Calculated properties

Formula	Symmetry	System	Theory	Maximum site-projected spin moment [μB]
ordered TiCl1.5I1.5	Amm2	uniaxially strained by +0.5% along [100]	optB88-vdW	0.000